Relaxed structures from a DFT study of these cases:
- an O vacancy with added F near the interface of amorphous ZrO2 on amorphous Al2O3
- an O vacancy near the interface of amorphous ZrO2 on amorphous Al2O3

They can include metastable forms and reference structures, such as a clean host or a free molecule. Learned potentials proposed many of the starting structures, and made any amorphous part.

A periodic cell (Al52FO157Zr40, charge -1), relaxed in r2SCAN:
250
Lattice="11 0 0 0 11 0 0 0 23.5601" pbc="T T T"
O 0.702 4.502 0.135
Al 3.281 7.122 0.074
Zr 0.019 6.554 0.166
Zr 4.614 2.236 0.416
Zr 1.111 9.463 0.384
O 9.602 3.086 0.511
O 3.72 5.392 0.536
O 7.108 7.258 0.478
O 2.304 0.148 0.552
Zr 8.123 1.78 0.823
Zr 4.492 9.965 1.03
O 10.1 8.277 1.057
Zr 8.045 8.915 1.078
O 1.673 7.546 1.249
O 4.391 7.742 1.4
O 8.625 10.928 1.368
O 7.43 4.972 1.59
O 0.851 1.935 1.659
O 6.316 9.814 1.767
Zr 5.344 5.756 1.88
O 4.337 1.045 1.975
O 4.99 3.637 1.986
O 10.227 5.856 2.11
Zr 0.013 3.805 2.171
O 0.745 9.813 2.382
O 6.955 1.584 2.567
O 3.308 9.84 2.653
Zr 2.076 0.575 2.757
O 1.612 4.309 3.096
Zr 10.65 8.032 3.073
O 8.498 8.95 3.125
Zr 2.991 7.893 3.227
O 6.649 6.71 3.336
Zr 8.276 5.33 3.417
O 3.956 6.098 3.378
Zr 7.406 10.769 3.494
Zr 5.187 2.346 3.579
O 9.492 3.585 3.566
O 1.266 7.052 3.888
O 3.318 1.526 4.116
O 9.082 0.717 4.207
O 6.935 3.894 4.186
O 9.382 6.952 4.385
O 0.981 0.732 4.463
O 6.057 9.557 4.478
O 4.402 3.854 4.682
Zr 2.671 4.984 4.66
Zr 7.441 7.939 4.868
Zr 8.365 2.492 5.026
O 10.912 8.94 4.975
O 6.511 1.393 5.108
O 3.47 8.416 5.076
Zr 10.421 10.808 5.527
O 7.496 5.957 5.646
O 1.841 3.359 5.651
O 8.47 9.652 5.652
Zr 2.358 1.38 5.976
Zr 5.802 4.729 5.958
O 1.522 5.863 6.144
Zr 10.88 7.123 6.098
O 10.101 5.131 6.228
Zr 4.74 9.401 6.213
O 4.176 0.401 6.317
O 10.05 1.978 6.293
O 4.083 5.796 6.464
O 7.661 3.442 6.687
O 6.497 8.283 6.672
O 1.319 10.828 6.762
O 4.899 3.237 7.184
Zr 0.622 4.069 7.154
Zr 5.779 1.415 7.451
Zr 8.467 5.239 7.532
O 1.064 8.072 7.476
O 7.806 0.791 7.645
O 9.333 7.317 7.638
Zr 7.827 9.663 7.586
O 9.95 10.436 7.577
Zr 2.806 6.776 7.819
O 1.506 2.276 7.915
O 6.431 5.334 7.916
O 5.851 10.344 7.948
O 3.7 8.768 7.985
Zr 9.568 1.585 8.281
O 9.906 3.705 8.411
O 1.151 5.479 8.502
Zr 0.777 9.851 8.456
O 4.029 1.034 8.905
Zr 5.143 4.264 9.011
O 6.231 2.472 9.228
O 4.273 6.163 9.422
O 0.004 0.702 9.548
O 8.437 9.297 9.507
Zr 4.326 10.058 9.539
O 3.242 3.667 9.592
O 8.595 5.593 9.57
Zr 2.24 1.792 9.765
O 2.208 10.461 9.829
Zr 9.502 7.438 9.925
O 0.132 8.678 10.071
O 8.962 2.152 10.157
O 5.809 8.523 10.182
Zr 2.197 5.342 10.261
O 2.387 7.394 10.499
O 0.821 3.681 10.584
Zr 9.637 4.068 10.602
O 5.878 10.996 10.674
Zr 5.636 1.919 11.094
O 5.542 4.092 11.091
O 10.611 6.073 11.137
Zr 4.513 7.302 11.103
Zr 7.311 9.638 11.19
O 3.712 1.696 11.449
Zr 10.213 0.877 11.486
O 3.74 9.238 11.458
O 8.451 7.849 11.598
Zr 1.631 9 11.601
O 1.312 1.456 11.761
O 8.241 0.347 11.966
O 8.248 4.465 12.15
O 10.214 2.764 12.291
Al 0.928 3.242 12.33
Al 6.533 4.832 12.284
O 6.16 6.564 12.25
O 10.964 10.113 12.326
F 3.21 5.852 12.406
Al 2.755 1.262 12.905
O 6.486 2.141 12.932
Al 10.793 6.292 12.889
Al 7.563 7.36 13.124
O 1.158 7.463 13.104
O 6.976 9.111 13.175
O 0.692 4.804 13.264
O 2.131 10.498 13.412
Al 8.123 1.363 13.519
O 2.237 2.927 13.551
O 9.11 6.336 13.706
O 4.263 0.674 13.815
O 9.824 0.761 13.88
Al 2.671 6.674 13.928
O 6.616 4.643 14.054
Al 8.409 4.571 14.127
Al 0.329 10.691 14.069
O 3.561 8.22 14.151
Al 5.634 1.568 14.398
Al 3.602 10.053 14.424
O 8.648 2.844 14.47
O 7.033 0.494 14.723
O 4.359 5.899 14.683
Al 6.869 9.723 14.834
Al 1.517 4.08 14.851
O 6.777 7.325 14.917
O 0.862 1.211 15.09
Al 10.226 2.135 15.096
Al 4.928 7.561 15.194
Al 5.394 4.648 15.308
O 1.926 5.83 15.318
O 5.199 9.518 15.435
O 10.827 9.653 15.412
O 10.833 3.829 15.524
O 5.213 2.849 15.555
O 8.234 9.188 15.824
O 8.421 5.221 15.971
O 3.065 10.798 15.953
Al 8.204 7.311 16.081
Al 2.193 1.338 16.23
O 2.393 3.197 16.185
O 9.979 7.084 16.392
O 9.635 1.229 16.508
Al 9.327 10.429 16.541
Al 10.226 5.183 16.62
Al 0.049 8.461 16.694
O 4.336 7.401 16.859
Al 2.215 6.237 17.046
O 5.838 4.901 17.066
Al 4.354 10.305 17.169
Al 5.484 2.429 17.32
O 5.266 0.76 17.415
O 1.618 7.918 17.35
O 7.23 2.851 17.532
Al 7.63 4.656 17.501
O 0.679 5.502 17.577
Al 8.497 1.66 17.748
O 7.361 7.171 17.676
O 10.335 9.695 17.825
O 8.015 10.978 17.806
O 2.456 1.538 17.942
Al 2.511 3.378 17.98
Al 5.623 7.642 18.008
O 9.545 4.354 18.105
O 3.171 5.184 18.106
O 5.556 9.368 18.206
O 2.978 10.067 18.387
O 4.383 3.168 18.586
Al 4.891 4.989 18.643
Al 2.132 8.659 18.881
Al 6.919 10.219 18.914
O 1.129 3.537 19.145
Al 0.109 5.046 19.245
O 7.586 5.113 19.243
O 9.111 2.051 19.323
Al 2.668 0.496 19.446
O 5.308 6.595 19.362
Al 10.674 10.369 19.433
Al 8.005 6.943 19.453
O 0.841 0.619 19.747
O 9.738 6.821 19.653
O 7.681 8.828 19.711
Al 8.778 3.83 19.771
O 0.671 8.976 19.84
O 1.116 6.228 20.173
O 3.041 7.91 20.159
O 6.682 0.416 20.267
Al 0.97 2.293 20.392
O 5.317 4.436 20.45
O 2.725 1.992 20.468
Al 3.953 3.207 20.576
Al 0 7.54 20.604
O 9.429 10.783 20.58
Al 8.239 1.275 20.715
O 10.214 4.237 20.741
O 3.73 10.623 20.753
O 7.792 3.036 21.037
Al 2.684 6.3 21.003
Al 5.705 6.075 21.18
O 7.262 6.936 21.171
O 2.957 4.515 21.337
Al 5.258 0.276 21.436
Al 7.242 8.67 21.421
Al 3.951 8.866 21.382
O 5.042 2.214 21.583
O 5.652 9.348 21.681
Al 6.35 3.455 21.853
O 4.309 6.941 21.932
O 0.413 2.405 22.091
O 0.038 8.057 22.3
Al 9.492 10.632 22.341
O 8.431 1.019 22.48
Al 10.313 3.848 22.557
O 6.356 5.065 22.599
O 1.934 6.344 22.65
O 8.385 9.287 22.599
O 9.39 5.494 22.942
O 3.105 8.916 23.033
Al 2.462 4.536 23.108
O 0.042 10.953 23.064
O 5.096 0.339 23.211
O 2.734 2.765 23.421
Al 1.24 1.524 23.485
O 6.559 2.692 23.499
Al 7.726 5.699 23.526

A periodic cell (Al52FO157Zr40, charge +1), relaxed in r2SCAN:
250
Lattice="11 0 0 0 11 0 0 0 23.5601" pbc="T T T"
Al 3.253 7.123 0.121
O 0.679 4.498 0.15
Zr 10.995 6.55 0.161
Zr 4.599 2.219 0.411
Zr 1.082 9.46 0.368
O 9.577 3.086 0.53
O 7.026 7.237 0.518
O 2.294 0.137 0.565
O 3.699 5.398 0.581
Zr 8.105 1.766 0.807
O 10.057 8.272 1.044
Zr 8.009 8.896 1.061
Zr 4.466 9.962 1.083
O 1.598 7.556 1.313
O 8.578 10.905 1.395
O 4.343 7.745 1.471
O 0.834 1.928 1.647
O 7.425 4.983 1.583
O 6.291 9.795 1.788
Zr 5.355 5.761 1.879
O 4.312 1.033 1.989
O 4.992 3.631 2.002
O 10.224 5.841 2.116
Zr 0.013 3.781 2.154
O 0.72 9.856 2.363
O 6.952 1.572 2.578
Zr 2.08 0.582 2.738
O 3.31 9.83 2.782
Zr 10.683 8.054 3.027
O 8.503 8.914 3.115
O 1.604 4.214 3.184
Zr 8.328 5.342 3.368
O 3.966 6.087 3.422
O 6.659 6.684 3.401
Zr 3.036 7.89 3.358
Zr 7.474 10.76 3.474
Zr 5.224 2.341 3.567
O 9.523 3.604 3.567
O 1.292 7.082 3.94
O 9.142 0.752 4.1
O 3.349 1.534 4.128
O 6.987 3.901 4.175
O 1.004 0.808 4.438
O 9.441 6.95 4.383
O 6.056 9.533 4.454
Zr 2.722 4.897 4.644
O 4.474 3.85 4.697
Zr 7.505 7.934 4.87
O 10.916 8.965 4.923
Zr 8.428 2.486 5.002
O 6.588 1.392 5.164
O 3.514 8.257 5.347
Zr 10.456 10.847 5.466
O 8.467 9.764 5.596
O 7.615 5.971 5.688
Zr 2.407 1.374 5.94
O 1.978 3.384 5.899
Zr 5.942 4.715 5.922
Zr 10.961 7.153 6.037
O 1.669 5.913 6.137
Zr 4.891 9.516 6.171
O 10.014 1.904 6.25
O 10.295 5.157 6.333
O 4.214 0.462 6.401
O 4.237 5.811 6.482
O 7.7 3.483 6.678
O 6.602 8.339 6.682
O 1.382 10.817 6.691
O 5.003 3.279 7.154
Zr 0.807 4.191 7.372
Zr 2.985 7.021 7.442
O 1.18 8.156 7.361
Zr 5.989 1.53 7.47
Zr 8.56 5.272 7.547
O 10.055 10.421 7.506
O 9.471 7.364 7.622
Zr 7.964 9.716 7.577
O 7.96 0.826 7.806
O 5.96 10.417 7.909
O 6.491 5.412 7.966
O 3.862 8.797 7.98
O 1.198 2.194 8.053
Zr 9.816 1.585 8.298
O 9.972 3.776 8.416
Zr 0.887 9.912 8.431
O 1.412 5.778 8.575
Zr 5.128 4.344 8.931
O 4.383 1.266 9.04
O 6.43 2.7 9.201
O 3.136 3.792 9.263
O 2.412 10.781 9.448
O 3.926 6.3 9.471
O 8.608 9.268 9.502
Zr 4.446 10.173 9.471
O 8.738 5.701 9.579
O 10.903 0.413 9.654
Zr 2.37 1.889 9.762
Zr 9.679 7.469 9.925
O 0.576 8.507 10.144
O 9.14 2.171 10.171
O 5.895 8.581 10.164
Zr 2.101 5.348 10.401
O 0.828 3.729 10.472
Zr 9.657 4.077 10.631
O 5.939 10.978 10.752
Zr 5.672 1.951 10.951
O 5.448 4.197 11.014
Zr 4.674 7.339 11.078
O 3.519 9.069 11.117
O 10.798 6.057 11.168
Zr 7.464 9.673 11.178
Zr 10.285 0.969 11.538
O 3.784 1.687 11.462
O 8.619 7.863 11.608
O 1.411 1.51 11.659
F 2.825 4.05 11.832
O 8.298 0.385 11.934
O 2.841 6.644 11.939
Zr 1.558 8.91 11.937
O 8.214 4.413 12.08
Al 6.51 4.798 12.237
O 6.261 6.572 12.164
O 10.38 2.901 12.303
Al 1.14 3.312 12.318
O 10.992 10.125 12.356
O 6.465 2.156 12.846
Al 2.788 1.253 12.906
Al 10.777 6.245 12.953
Al 7.634 7.348 13.095
O 7.041 9.098 13.115
O 0.89 4.886 13.277
O 0.933 7.552 13.329
O 2.113 10.519 13.447
Al 8.102 1.379 13.486
O 2.11 2.728 13.743
O 9.1 6.243 13.671
O 4.268 0.627 13.793
O 9.862 0.834 13.812
Al 2.613 6.63 13.82
O 6.578 4.635 14.006
O 3.473 8.25 14.07
Al 8.358 4.556 14.152
Al 0.296 10.726 14.157
Al 5.617 1.58 14.319
O 8.621 2.841 14.43
O 4.329 5.897 14.432
Al 3.606 10.059 14.475
O 7.011 0.491 14.649
O 6.769 7.295 14.843
Al 6.848 9.72 14.777
Al 1.518 4.071 14.911
Al 10.197 2.151 15.111
Al 4.883 7.56 15.088
Al 5.321 4.653 15.233
O 0.762 1.14 15.271
O 1.983 5.823 15.332
O 5.185 9.466 15.335
O 10.735 9.629 15.402
O 5.163 2.843 15.491
O 10.797 3.859 15.493
O 8.167 9.181 15.816
O 8.375 5.205 15.956
O 3.065 10.822 15.981
Al 8.146 7.316 16.076
Al 2.158 1.351 16.287
O 2.365 3.204 16.253
O 9.922 7.082 16.377
O 9.49 1.22 16.454
Al 10.185 5.194 16.627
Al 9.253 10.415 16.556
Al 0.004 8.453 16.693
O 4.313 7.319 16.754
O 5.755 4.886 17.011
Al 2.201 6.251 17.052
Al 5.424 2.457 17.284
Al 4.274 10.368 17.258
O 5.251 0.778 17.444
O 1.583 7.933 17.357
O 7.169 2.862 17.496
Al 7.56 4.659 17.474
O 0.644 5.522 17.574
O 7.297 7.146 17.648
Al 8.396 1.641 17.732
O 10.293 9.7 17.82
O 7.95 10.95 17.816
O 2.447 1.538 17.994
Al 2.487 3.389 18.032
Al 5.555 7.619 17.95
O 9.508 4.367 18.107
O 3.126 5.206 18.156
O 5.475 9.348 18.169
O 2.91 10.078 18.434
O 4.351 3.178 18.593
Al 4.853 4.988 18.645
Al 2.066 8.659 18.907
Al 6.835 10.204 18.907
O 1.087 3.548 19.158
Al 0.059 5.05 19.242
O 7.515 5.096 19.22
O 9.033 2.039 19.298
O 5.272 6.603 19.343
Al 7.931 6.928 19.444
Al 10.624 10.378 19.425
Al 2.607 0.503 19.504
O 9.668 6.818 19.657
O 7.593 8.804 19.692
O 0.78 0.633 19.772
Al 8.726 3.817 19.754
O 0.603 8.978 19.849
O 1.047 6.222 20.21
O 2.981 7.91 20.184
O 6.624 0.397 20.276
Al 0.914 2.313 20.407
O 2.671 2.006 20.509
O 5.272 4.439 20.465
Al 3.91 3.213 20.605
Al 10.929 7.54 20.607
O 9.368 10.768 20.566
Al 8.184 1.262 20.706
O 10.162 4.21 20.74
O 3.672 10.621 20.798
O 7.749 3.025 21.038
Al 2.626 6.302 21.023
Al 5.651 6.077 21.189
O 7.219 6.921 21.19
O 2.917 4.523 21.366
Al 7.192 8.665 21.408
Al 3.906 8.853 21.409
Al 5.216 0.257 21.457
O 4.998 2.212 21.616
O 5.607 9.34 21.691
Al 6.313 3.455 21.856
O 4.266 6.945 21.952
O 0.379 2.41 22.112
O 0.013 8.061 22.306
Al 9.467 10.612 22.32
O 8.405 1.001 22.48
Al 10.275 3.844 22.557
O 6.302 5.059 22.617
O 8.346 9.27 22.593
O 1.91 6.352 22.693
O 9.361 5.496 22.946
Al 2.445 4.537 23.133
O 3.078 8.905 23.081
O 0.017 10.948 23.053
O 5.077 0.317 23.24
O 2.718 2.764 23.445
Al 1.224 1.517 23.475
O 6.542 2.688 23.509
Al 7.688 5.708 23.5

A periodic cell (Al52FO157Zr40, charge +2, net moment 1 μB), relaxed in r2SCAN:
250
Lattice="11 0 0 0 11 0 0 0 23.5601" pbc="T T T"
O 0.723 4.495 0.142
Al 3.297 7.126 0.11
Zr 0.044 6.544 0.184
Zr 4.627 2.216 0.422
Zr 1.126 9.451 0.379
O 9.614 3.079 0.524
O 7.097 7.24 0.468
O 2.327 0.129 0.588
O 3.758 5.394 0.552
Zr 8.137 1.763 0.834
O 10.101 8.272 1.054
Zr 8.04 8.895 1.067
Zr 4.49 9.962 1.078
O 1.684 7.544 1.282
O 4.388 7.755 1.447
O 8.621 10.912 1.417
O 7.444 4.966 1.59
O 0.859 1.923 1.667
O 6.326 9.803 1.776
Zr 5.362 5.753 1.887
O 4.355 1.03 1.996
O 5.006 3.629 2.002
O 10.225 5.845 2.117
Zr 0.018 3.781 2.158
O 0.759 9.811 2.389
O 6.98 1.579 2.601
Zr 2.084 0.57 2.772
O 3.344 9.838 2.774
O 1.651 4.315 3.032
Zr 10.655 8.067 3.056
O 8.508 8.926 3.123
Zr 3.003 7.9 3.303
Zr 8.321 5.338 3.385
O 3.966 6.112 3.391
O 6.675 6.696 3.362
Zr 7.453 10.754 3.479
Zr 5.196 2.331 3.578
O 9.518 3.591 3.578
O 1.261 7.085 3.905
O 3.307 1.561 4.117
O 9.1 0.744 4.209
O 6.972 3.913 4.202
O 9.4 6.956 4.397
O 0.993 0.73 4.483
O 6.034 9.541 4.457
Zr 2.689 4.935 4.585
O 4.428 3.852 4.687
Zr 7.457 7.928 4.875
Zr 8.379 2.507 5.025
O 10.898 8.966 4.976
O 6.507 1.43 5.162
O 3.435 8.267 5.301
Zr 10.427 10.832 5.527
O 1.794 3.362 5.615
O 8.45 9.696 5.63
O 7.516 5.98 5.706
Zr 5.86 4.702 5.949
Zr 2.363 1.397 5.982
O 1.569 5.884 6.096
Zr 10.879 7.139 6.058
Zr 4.804 9.465 6.156
O 4.182 0.426 6.292
O 10.067 2.019 6.297
O 10.142 5.162 6.27
O 4.157 5.835 6.384
O 7.669 3.46 6.713
O 6.514 8.319 6.677
O 1.331 10.857 6.797
Zr 0.679 4.098 7.136
O 4.848 3.256 7.185
Zr 5.797 1.45 7.413
O 1.109 8.093 7.417
Zr 2.925 6.954 7.471
Zr 8.468 5.264 7.554
Zr 7.833 9.709 7.579
O 9.946 10.46 7.579
O 7.819 0.825 7.654
O 9.378 7.33 7.654
O 1.535 2.34 7.917
O 5.841 10.385 7.922
O 6.405 5.325 7.961
O 3.76 8.756 7.991
Zr 9.585 1.628 8.268
O 9.982 3.765 8.442
O 1.456 5.532 8.469
Zr 0.758 9.858 8.456
O 3.985 1.046 8.887
Zr 5.07 4.257 8.998
O 6.185 2.476 9.218
O 4.023 6.121 9.381
O 0.022 0.74 9.54
O 8.42 9.314 9.51
Zr 4.316 10.105 9.523
O 8.576 5.619 9.587
O 3.179 3.676 9.722
Zr 2.225 1.783 9.775
O 2.199 10.434 9.837
Zr 9.477 7.465 9.925
O 8.946 2.174 10.14
O 5.789 8.499 10.126
O 0.127 8.674 10.062
Zr 2.049 5.342 10.303
O 0.806 3.727 10.64
Zr 9.576 4.075 10.625
O 2.323 7.342 10.632
O 5.846 10.982 10.679
Zr 4.515 7.347 11.039
Zr 5.607 1.929 11.088
O 5.51 4.105 11.069
O 10.647 6.071 11.111
Zr 7.31 9.662 11.201
O 3.689 1.646 11.445
O 3.728 9.194 11.446
Zr 10.189 0.881 11.479
O 8.434 7.861 11.602
Zr 1.592 9.008 11.626
O 1.278 1.463 11.775
O 8.215 0.362 11.951
O 8.197 4.479 12.14
O 6.118 6.59 12.219
O 10.168 2.772 12.286
Al 6.478 4.85 12.276
O 10.928 10.114 12.314
Al 0.882 3.21 12.377
F 3.228 5.814 12.371
Al 2.734 1.253 12.913
O 6.457 2.147 12.922
Al 10.778 6.296 12.888
Al 7.533 7.369 13.12
O 1.138 7.463 13.12
O 6.946 9.121 13.166
O 0.684 4.802 13.256
O 2.102 10.484 13.4
Al 8.098 1.376 13.518
O 2.221 2.923 13.558
O 9.093 6.326 13.688
O 4.234 0.66 13.814
O 9.802 0.773 13.862
Al 2.661 6.65 13.923
O 6.577 4.652 14.046
Al 8.373 4.576 14.105
O 3.549 8.208 14.122
Al 0.299 10.698 14.069
Al 5.602 1.562 14.385
Al 3.576 10.039 14.426
O 8.624 2.856 14.463
O 7.009 0.504 14.714
O 4.314 5.893 14.665
Al 6.84 9.738 14.83
Al 1.501 4.071 14.868
O 6.759 7.314 14.903
O 0.835 1.217 15.084
Al 10.195 2.139 15.101
Al 4.907 7.557 15.181
Al 5.333 4.63 15.28
O 1.886 5.824 15.323
O 5.175 9.509 15.434
O 10.801 9.662 15.411
O 5.173 2.837 15.548
O 10.802 3.844 15.541
O 8.211 9.192 15.805
O 8.41 5.215 15.96
O 3.037 10.781 15.952
Al 8.182 7.343 16.068
Al 2.164 1.321 16.235
O 2.362 3.188 16.195
O 9.959 7.104 16.374
O 9.598 1.228 16.501
Al 9.311 10.422 16.537
Al 10.206 5.247 16.58
Al 0.046 8.476 16.696
O 4.335 7.384 16.849
O 5.797 4.905 17.039
Al 2.166 6.227 17.049
Al 4.335 10.28 17.169
Al 5.434 2.397 17.31
O 5.25 0.732 17.432
Al 7.545 4.605 17.397
O 1.603 7.91 17.358
O 7.188 2.831 17.507
O 0.616 5.509 17.605
Al 8.441 1.623 17.734
O 7.37 7.174 17.679
O 10.325 9.7 17.829
O 7.983 10.95 17.787
O 2.435 1.525 17.944
Al 2.477 3.355 17.99
Al 5.616 7.627 17.998
O 9.479 4.39 18.147
O 3.118 5.175 18.101
O 5.543 9.344 18.217
O 2.976 10.06 18.392
O 4.359 3.169 18.571
Al 4.827 4.984 18.606
Al 2.143 8.649 18.888
Al 6.891 10.218 18.913
O 1.088 3.537 19.151
O 7.728 5.083 19.157
O 9.091 2.019 19.299
Al 0.133 5.091 19.309
O 5.325 6.549 19.336
Al 8.072 7.044 19.419
Al 10.689 10.374 19.433
Al 2.679 0.488 19.453
O 9.789 6.811 19.656
O 7.72 8.857 19.711
O 0.855 0.617 19.77
Al 8.827 3.738 19.817
O 0.684 8.979 19.842
O 1.151 6.238 20.215
O 3.069 7.907 20.162
O 6.681 0.415 20.267
O 2.749 2.008 20.45
Al 0.995 2.286 20.408
O 5.412 4.407 20.397
Al 3.999 3.2 20.567
Al 0.036 7.556 20.631
O 9.448 10.783 20.589
Al 8.243 1.232 20.728
O 10.225 4.239 20.758
O 3.735 10.624 20.768
Al 2.729 6.311 21.031
O 7.823 3.007 21.064
O 7.282 6.917 21.098
Al 5.72 6.059 21.172
O 3.037 4.525 21.341
Al 7.256 8.656 21.418
Al 3.968 8.867 21.392
Al 5.266 0.263 21.45
O 5.061 2.21 21.603
O 5.674 9.343 21.666
Al 6.378 3.433 21.874
O 4.341 6.94 21.936
O 0.431 2.404 22.101
O 0.083 8.067 22.324
Al 9.517 10.613 22.346
O 8.431 0.983 22.501
Al 10.337 3.844 22.576
O 6.387 5.056 22.581
O 8.409 9.261 22.598
O 1.967 6.332 22.675
O 9.413 5.494 22.951
Al 2.497 4.532 23.119
O 3.124 8.907 23.052
O 0.061 10.955 23.079
O 5.097 0.315 23.229
O 2.751 2.756 23.428
Al 1.258 1.51 23.495
O 6.574 2.683 23.522
Al 7.745 5.686 23.527
